TaTeCl₉ (C2/c)
functional: r2SCAN+rVV10
density: 3.39 g/cm³
energy above competing phases: -1 meV/atom
cohesive energy: 3.33 eV/atom

TaVO4 (I41md)
functional: r2SCAN+U
net magnetic moment: 0.3 μB/atom